{"compound": "Rh3Sn4", "space_group": "C2/m", "method": "SevenNet-l3i5 (machine-learned potential)", "remark": "without LO-TO splitting", "top optical phonon [cm⁻¹]": 206}
{"compound": "Hf2Zr2NbN5", "space_group": "Imm2", "method": "PET-OMAD-S (machine-learned potential)", "remark": "without LO-TO splitting", "top optical phonon [cm⁻¹]": 562}
{"compound": "SrCa3Zn", "space_group": "Cm", "method": "MACE-MPA-0 (machine-learned potential)", "remark": "without LO-TO splitting", "top optical phonon [cm⁻¹]": 147}
{"compound": "Ca2AlSi", "space_group": "Amm2", "method": "PET-OMat-S (machine-learned potential)", "remark": "without LO-TO splitting", "top optical phonon [cm⁻¹]": 342}
{"compound": "SrInBF6", "space_group": "P1", "method": "rVV10", "remark": "without LO-TO splitting", "top optical phonon [cm⁻¹]": 1061}
{"compound": "LaZnPS", "space_group": "R-3m", "method": "GGA-PBEsol", "remark": "without LO-TO splitting", "top optical phonon [cm⁻¹]": 292}
{"compound": "Co2Pt2Ni3", "space_group": "C2/m", "method": "EAM (force field)", "remark": "without LO-TO splitting", "top optical phonon [cm⁻¹]": 263}
{"compound": "VPt8", "space_group": "I4/mmm", "method": "GGA-PBEsol", "remark": "without LO-TO splitting", "top optical phonon [cm⁻¹]": 197}
{"compound": "Ir2Ni8Zn", "space_group": "C2/m", "method": "SevenNet-0 (machine-learned potential)", "remark": "without LO-TO splitting", "top optical phonon [cm⁻¹]": 249}
{"compound": "BaCuSn", "space_group": "P4/nmm", "method": "GGA-PBEsol", "remark": "without LO-TO splitting", "top optical phonon [cm⁻¹]": 164}
{"compound": "SrRu2GeAs", "space_group": "I4mm", "method": "PET-OMAD-S (machine-learned potential)", "remark": "without LO-TO splitting", "top optical phonon [cm⁻¹]": 281}
{"compound": "CuGeAsS", "space_group": "R3m", "method": "GGA-PBEsol", "remark": "without LO-TO splitting", "top optical phonon [cm⁻¹]": 364}